{"compound": "Ag3Cu7(101) surface", "space_group": "P4/mmm", "system": "slab thickness = 5.6 Å", "method": "PET-OMAD-S (machine-learned potential)", "E_surf [J/m²]": 1.6}
{"compound": "AgCuAl3(11-20) surface", "space_group": "P-3m1", "system": "slab thickness = 8.4 Å", "method": "DFT (PBEsol)", "E_surf [J/m²]": 1.0}
{"compound": "Mg2CdZnO4(11-20) surface", "space_group": "P3m1", "system": "slab thickness = 6.7 Å", "method": "r2SCAN meta-GGA", "E_surf [J/m²]": 1.2}
{"compound": "Sc3Zn4Al2(010) surface", "space_group": "C2/m", "system": "slab thickness = 4.3 Å", "method": "HSE06 hybrid DFT", "remark": "doubtful: it includes the strain energy of another functional's geometry", "E_surf [J/m²]": 1.4}
{"compound": "Nb4VMn5(110) surface", "space_group": "P4/mmm", "system": "slab thickness = 4.2 Å", "method": "r²SCAN+rVV10", "remark": "doubtful", "E_surf [J/m²]": 2.4}
{"compound": "MgPd5Al4(110) surface", "space_group": "P4/mmm", "system": "slab thickness = 4.3 Å", "method": "HSEsol", "remark": "doubtful: it includes the strain energy of another functional's geometry", "E_surf [J/m²]": 1.5}
{"compound": "Sc2RuZn2", "space_group": "I4/mmm", "system": "(110) surface, 9.1 Å film", "method": "HISS", "remark": "doubtful: it includes the strain energy of another functional's geometry", "E_surf [J/m²]": 1.6}
{"compound": "Be3ZnCd2Se3Te3(10-10) surface", "space_group": "P31m", "system": "slab thickness = 6.1 Å", "method": "revTPSS", "remark": "doubtful: it includes the strain energy of another functional's geometry", "E_surf [J/m²]": 0.3}
{"compound": "InBNP(010) surface", "space_group": "Cm", "system": "slab thickness = 6.0 Å", "method": "PET-MAD-S 1.6 (machine-learned potential)", "remark": "doubtful: the cells may differ in a second way, such as a distortion that only some of them made, so their differences needn't come from the stated change", "E_surf [J/m²]": 0.0}
{"compound": "SrLaAu3(001) surface", "space_group": "Cmcm", "system": "slab thickness = 9.1 Å", "method": "WC", "remark": "doubtful: it includes the strain energy of another functional's geometry", "E_surf [J/m²]": 1.2}
{"compound": "BiInO3(001) surface", "space_group": "Pnma", "system": "slab thickness = 11.2 Å", "method": "MACE-MPA-0 (machine-learned potential)", "E_surf [J/m²]": 0.7}
{"compound": "NbIr4Al5(101) surface", "space_group": "P4/mmm", "system": "slab thickness = 8.7 Å", "method": "rVV10", "remark": "doubtful: it includes the strain energy of another functional's geometry", "E_surf [J/m²]": 2.6}